Computed values

Formula  Space group  System  Method  Remark  Result
Si(110), with one H on each top Si atom  -  Si2H6 adsorbed, 1.25 nm² cell  optB88-vdW//r2SCAN+rVV10  not checked against measurements  molecular adsorption energy, E(surface + molecule) − E(surface) − E(molecule) -0.34 eV
NbPt3  Pmmn  r2SCAN structure, axes a < c < b  PBEsol + Boltzmann transport with a constant mean free path  not checked against measurements  [ρ(B) − ρ(0)]/ρ(0) (orbital, B ⊥ J, mean of three axes, Bλ = 100 T nm) 1.3 %; [ρ(B) − ρ(0)]/ρ(0) (orbital, B ⊥ J, mean of three axes, Bλ = 1000 T nm) 41 %; orbital magnetoresistance with field parallel to current (average of three axes, B times mean free path = 100 T nm) 0.67 %; orbital magnetoresistance with field parallel to current (average of three axes, B times mean free path = 1000 T nm) 16 %
anatase (titanium dioxide)  -  rhenium dopant on a titanium site (ReTi), chemical potentials referenced to the elemental phases  rev-vdW-DF2 with HSE06 band edges  not checked against measurements  formation energy with the Fermi level at midgap 3.08 eV; defect charge state q (EF at midgap) 3 e
monoclinic HfO2  P21/c  In on Hf's site, charge -1, atom: Hf with 7 O at 1.99 to 2.27 Å, 3.9 Å from the defect  HSE06 ΔSCF on r2SCAN geometries  such values missed their lab check, which had only other elements; the frozen core may make Hf's shifts 10 to 20% too large  Hf 4f BE shift vs. pristine crystal -0.31 eV
the reaction cyclo[C(CC)CCHCCHCH]* → cyclo[C(CC)CCCCHCH]* + H* on Ru(10-11)  -  -  r2SCAN+rVV10//rev-vdW-DF2  the same calculation in rev-vdW-DF2 missed its lab check  forward activation barrier from the adsorbed reactant 1.05 eV
wurtzite GaN with Ca on 8.33% of the cation sites and Ge on 8.33% of the cation sites  -  stress-free, one quasi-random Ga40Ca4Ge4N48 cell, uniform polarization reversal through the layered hexagonal structure  r2SCAN+rVV10  not checked against measurements  polarization switching barrier 421.7 meV per formula unit; end-point energy difference of the switching path (final minus initial) at fixed dopant arrangement 2.7 meV per formula unit; spontaneous polarization Ps (half the switched charge along c) 130.9 μC/cm²
interstitial H near the interface of nitrided SiO2 on 4H-SiC(11-20)  -  3.8 Å into the 4H-SiC from interface 2, bonded to 1 C + 1 Si at charge +1, bonded to 3 Si at charge -1, Fermi level at the VBM of 4H-SiC, against H2 molecules  HISS  one site in one model; not checked against measurements  E_form(q = +1) 0.31 eV; E_form(q = 0) 3.17 eV; E_form(q = -1) 4.63 eV
gas-phase reaction CdI2 → CdI + I  -  -  ωB97M(2)//PBE0-D3(BJ)  -  enthalpy of bond dissociation at 298 K 283.0 kJ mol⁻¹
a single Rh adatom at a close-packed step of Mo(110)  -  -  transition-state theory on r2SCAN+rVV10  this method missed its lab check on barriers; the slab's magnetism may be an artefact; the prefactor is assumed, and may be tenfold off  exchange rate per path for step descent at 25 °C 7.3e-06 s⁻¹; exchange rate per path for step descent at 100 °C 0.023 s⁻¹; exchange rate per path for step descent at 250 °C 220 s⁻¹; exchange rate per path for step descent at 400 °C 35000 s⁻¹
nickel  -  substitutional zinc impurity (ZnNi)  RPBE  -  local magnetic moment on the solute atom -0.1 μ_B; total magnetization change on defect formation -1.7 μ_B
gaseous GaCp  -  name: (cyclopentadienyl)gallium  PBE0-D3(BJ)//ωB97X-D3(BJ)  not checked against measurements  IP_vert 8.79 eV; adiabatic ionisation energy 8.12 eV
amorphous SiO2 with 1.4 free OH per nm²  -  etch step (*O)2SiF2 + Cl2(g) → (*O)SiClF2 + *OCl (Cl2 breaking the Si-O back bond; once the site has reacted with 1 HF), at the Si that starts bonded to F at 1.58, F at 1.58, O at 1.59 and O at 1.60 Å, whose 1.59 Å bond breaks, 1.45 nm² cell  transition-state theory on rev-vdW-DF2//r2SCAN+rVV10  r2SCAN+rVV10 missed its lab check on barriers; a lower path may exist; one patch of a glass that a learned potential made; one site of one small amorphous model; the surface is metastable, as it has a lower form  log10 of the reaction rate per free site in s⁻¹ from the gas phase at 1 Torr and 25 °C -39.5; log10 of the reaction rate per free site in s⁻¹ from the gas phase at 1 Torr and 250 °C -21.7; log10 of the reaction rate per free site in s⁻¹ from the gas phase at 1 Torr and 600 °C -12.0; log10 of the rate constant in s⁻¹ for reaction from the adsorbed state at 25 °C -35.1; log10 of the rate constant in s⁻¹ for reaction from the adsorbed state at 250 °C -15.1; log10 of the rate constant in s⁻¹ for reaction from the adsorbed state at 600 °C -4.4
aqueous-phase oxidation by the HO₂⁻ anion of the Ge–H bond in SiGe modeled as a GeH(SiH₃)F–H cluster  -  multistep oxidation in 1 M etchant with 3 extra explicit solvent waters  PBE0-D3(BJ)/SMD//B3LYP-D4  this method missed its lab check; no saddle was found, so a constrained structure stands in for it  Gibbs free energy change at 25 °C from the separated reactants to transition state 1 (Ge-O bond-forming step) 19.8 kJ mol⁻¹
HCl-adsorbed a-Al₂O₃ (9.9 HCl/nm², initially bare surface)  -  removal of one surface atom as AlCl3(g), 1.11 nm² slab cell  rev-vdW-DF2//r2SCAN+rVV10  not checked against measurements; a rebuilt layer, which a real surface needn't reach; an upper bound; one patch of a glass that a learned potential made  removal energy of the most easily removed site found, with surface species providing any ligands 1.88 eV
F_O defect in a-Ga-Zn-O (Ga/Zn = 1/5)  -  fluoride-type F with bonds of 1.86 Å to Ga and of 2.14 and 2.39 Å to Zn, defect in the +1 state  r2SCAN  a learned potential made the glass  highest harmonic frequency from a partial Hessian of the defect atoms only 447 cm⁻¹; net atomic charge of that F from Bader analysis -0.79 e
aluminum nitride  P6₃mc, #186  ordered C-for-Al substitution (1 per 8 Al sites), WZ structure, P3m1 Al₇CN₈ cell, charge state q = 0, tension ∥ [0001], other σij = 0  HSE06 on r2SCAN geometries  not checked against measurements; earlier instabilities weren't tested  ideal strength in tension, estimated at the strain where the r2SCAN stress peaks 30.5 GPa
O vacancy close to the interface between Al₂O₃ and 4H-SiC(0001)  -  2.9 Å into the amorphous Al2O3 from interface 1, the Si face, (0001), of 4H-SiC against Al2O3, at a site bonded to 3 Al, Fermi level at the VBM of 4H-SiC, against O2 molecules  r2SCAN  one site in one model; not checked against measurements  E_form(q = +1) 5.89 eV; E_form(q = 0) 6.44 eV
P21/c monoclinic phase of ZrO₂ with Al dopants at 6.25% of cation sites and charge-neutralizing O vacancies at 1.56% of sites  -  zero external stress, random alloy modelled by one Zr₃₀Al₂O₆₃ SQS  HSE06 on r2SCAN+rVV10 geometries  not checked against measurements  energy difference from the polar Pca2_1 phase, E − E(Pca2_1) -58.2 meV per formula unit
clean amorphous InGaZnO₄ surface  -  C atom (in C6H15O3Si; bonded to 2 H, O and C; one of 3 alike) of reacted Si(OEt)4 (split into C6H15O3Si (on O and Zn) and C2H5O (on Zn)), adsorbed at a surface density of 0.86 × 10¹⁴ per cm²  PBEsol ΔSCF on r2SCAN+rVV10 geometries  its lab check passed, but had no case like this; one small patch, and a learned potential made the glass; other products may be lower  EB(C 1s) (adsorbate-free surface E_vac = 0, calibrated to one experimental line) 292.42 eV
the reaction AlBrI3* → AlBrI2* + I* on Al/Sc-terminated Al3Sc(111)  -  -  RPBE//rev-vdW-DF2  -  forward activation barrier from the adsorbed reactant 0.28 eV
a single Ti adatom on Cu(110)  -  -  transition-state theory on PBEsol with r2SCAN+rVV10's prefactor  the same calculation in r2SCAN+rVV10 missed its lab check on barriers; the adatom is metastable, as it's lower once it enters or rearranges the surface  hopping rate per path in the easiest direction at 25 °C 1.2e+10 s⁻¹; hopping rate per path in the easiest direction at 100 °C 3.7e+10 s⁻¹; hopping rate per path in the easiest direction at 250 °C 1.3e+11 s⁻¹
hydroxylated monoclinic ZrO2(-111), with 4.5 bridging OH per nm²  -  reaction O-H* + Ru(EtCp)2 → O-Ru(EtCp)* + EtCpH (Ru(EtCp)2 = bis(ethylcyclopentadienyl)ruthenium) at a full inhibitor layer of butylphosphonic acid (bound by BuPO3H2 + OH* → PC4H10O3* + H2O; 4.5 per nm²), less one molecule per cell,, 1.33 nm² cell  optB88-vdW//r2SCAN+rVV10  not checked against measurements; from a constrained structure, not a true saddle; the reference layer relaxed to a lower form  ETS − E(separated reactants) 4.11 eV; reaction barrier from the adsorbed state 5.40 eV; inhibitor-induced shift in transition-state energy (inhibited minus uninhibited surface, each at its best site) 3.58 eV
HfCoP  Pnma, #62  r²SCAN geometry, b < a < c setting  r2SCAN with spin–orbit coupling  its Fermi surface is small, so slight doping could change this greatly  ρλ along the a axis at constant λ 214 ×10⁻¹⁶ Ω m²; resistivity–mean free path product for transport along b, constant-λ approximation 116 ×10⁻¹⁶ Ω m²; ρ₀λ product along c (constant mean free path approximation) 188 ×10⁻¹⁶ Ω m²; resistivity times electron mean free path (same λ for all states, from the directional mean of the conductivity) 161 ×10⁻¹⁶ Ω m²
silicon carbide  P6₃mc, #186  4H phase, sheared along [-12-10] on (10-10), remaining stresses zero  HSE06 on r2SCAN geometries  on a coarse k-mesh that may miss the band edges  band-gap energy at the highest point of the r2SCAN stress–strain curve 0.00 eV